Calculated properties

Within DFT-r2SCAN, MgSiTeO6 (P42nm) is found to have a magnetic moment per atom of 0.00 Bohr magnetons per atom.
Within DFT-HSE06, Mn$_3$NbO$_8$ (Immm) is found to have a magnetic moment per atom of 0.00 Bohr magnetons per atom.
CuBe$_3$GaO$_5$ (P3m1) was studied in DFT-r2SCAN, where its magnetic moment per atom equals 0.00 Bohr magnetons per atom.
Cu$_5$ZnPt$_2$O$_8$ (Immm) was studied in r²SCAN+U (remark: the magnetic order is undecided), where its magnetic moment per atom equals 0.06 Bohr magnetons per atom.
Be$_2$Ge$_5$N$_8$ (P2$_1$/m) was studied in DFT-PBEsol, where its magnetic moment per atom equals 0.00 Bohr magnetons per atom.
Within DFT-r2SCAN, LuBi (P-6m2) is found to have a magnetic moment per atom of 0.00 Bohr magnetons per atom.
Within r²SCAN+rVV10, SnBiPS (Pmn2$_1$) is found to have a magnetic moment per atom of 0.00 Bohr magnetons per atom.
TiV$_2$O$_6$ (Cm) was studied in r²SCAN+U, where its magnetic moment per atom equals 0.00 Bohr magnetons per atom.
BaB$_6$O$_4$N$_4$ (C2/c) was studied in DFT-HSE06, where its magnetic moment per atom equals 0.00 Bohr magnetons per atom.
Within DFT-r2SCAN, Sc2Hf4C7 (I4/mmm) is found to have a magnetic moment per atom of 0.00 Bohr magnetons per atom.
Within DFT-r2SCAN, YScTe$_2$ (R-3m) is found to have a magnetic moment per atom of 0.00 Bohr magnetons per atom.
wurtzite-derived Mg$_2$SbN$_3$ was studied in DFT-r2SCAN, where its magnetic moment per atom equals 0.00 Bohr magnetons per atom.